Computed values

Task: estimate the r2SCAN meta-GGA result for Pd_In^0 in Pd5InGe [P4/mmm] (28-site supercell).
Answer: mean outward NN displacement Δr around the defect -0.023 Å and greatest distance moved by any host atom 0.037 Å

Q: What does r2SCAN meta-GGA give for V_Sc^0 (6-fold site) in Sc3Fe4Ge2Si2 [Immm] (33-site supercell) (remark: not the ground state)?
A: The mean outward NN displacement Δr around the defect is -0.065 Å and the greatest distance moved by any host atom is 0.080 Å.

Task: estimate the r2SCAN meta-GGA result for V_N^0 (site 3 of 3) in Hf5TiN5 [C2/m] (33-site supercell).
Answer: mean outward NN displacement Δr around the defect 0.024 Å and greatest distance moved by any host atom 0.071 Å

Task: estimate the r2SCAN meta-GGA result for V_Ag^0 in BaAgAuS2 [C2/m] (30-site supercell).
Answer: mean outward NN displacement Δr around the defect -0.011 Å and greatest distance moved by any host atom 0.210 Å

Task: estimate the r2SCAN meta-GGA result for a neutral Te vacancy (site 2 of 2) in Y4AsTe3 [Cmmm] (32-atom cell).
Answer: mean outward NN displacement Δr around the defect -0.140 Å and greatest distance moved by any host atom 0.149 Å

Task: estimate the HSE06 hybrid DFT result for V_F^0 in LiTl2GaF6 [P-3m1] (30-site supercell).
Answer: mean outward NN displacement Δr around the defect 0.032 Å and greatest distance moved by any host atom 0.496 Å

Q: What does r2SCAN meta-GGA give for V_Zr^0 (next to 4 In and 8 Zr) in HfZr6In [P4/mmm] (32-site supercell)?
A: The mean outward NN displacement Δr around the defect is -0.015 Å and the greatest distance moved by any host atom is 0.028 Å.

Task: estimate the GGA-PBEsol result for V_Ge^0 (site 3 of 3) in ordered Sn0.4Ge0.6 [C2/m] (30-site supercell).
Answer: mean outward NN displacement Δr around the defect -0.483 Å and greatest distance moved by any host atom 0.559 Å

Q: What does r2SCAN meta-GGA give for a neutral Sn-on-Se antisite in AgCu2SnSe4 [I-42m] (32-atom cell)?
A: The mean outward NN displacement Δr around the defect is 0.224 Å and the greatest distance moved by any host atom is 0.406 Å.

Q: What does r2SCAN meta-GGA give for V_Si^0 (next to 2 Ge, 4 Mo, 4 Ru and 4 Si) in Mo2Ru3Si3Ge2 [P2/m] (30-site supercell)?
A: The mean outward NN displacement Δr around the defect is -0.041 Å and the greatest distance moved by any host atom is 0.157 Å.

Q: What does r2SCAN meta-GGA give for S_Ag^0 in AgCuPS4 [I-4] (35-site supercell)?
A: The mean outward NN displacement Δr around the defect is 0.002 Å and the greatest distance moved by any host atom is 0.673 Å.

Task: estimate the r2SCAN meta-GGA result for V_Ir^0 in Sc2IrCu [P4/mmm] (32-site supercell).
Answer: mean outward NN displacement Δr around the defect -0.018 Å and greatest distance moved by any host atom 0.058 Å

Task: estimate the r2SCAN meta-GGA result for a neutral Ga vacancy in MnGaSi [I4/mmm] (30-atom cell).
Answer: mean outward NN displacement Δr around the defect -0.007 Å and greatest distance moved by any host atom 0.115 Å

Q: What does r2SCAN meta-GGA give for V_O^0 (site 2 of 4) in Mg3Zn4O7 [C2] (28-site supercell)?
A: The mean outward NN displacement Δr around the defect is -0.153 Å and the greatest distance moved by any host atom is 0.240 Å.

Q: What does r2SCAN meta-GGA give for a neutral La vacancy in La2Pt2Pd4B [I4/mmm] (36-atom cell)?
A: The mean outward NN displacement Δr around the defect is -0.078 Å and the greatest distance moved by any host atom is 0.099 Å.

Task: estimate the r2SCAN meta-GGA result for V_Ag^0 in BaPd2Ag4 [I4/mmm] (28-site supercell).
Answer: mean outward NN displacement Δr around the defect -0.035 Å and greatest distance moved by any host atom 1.035 Å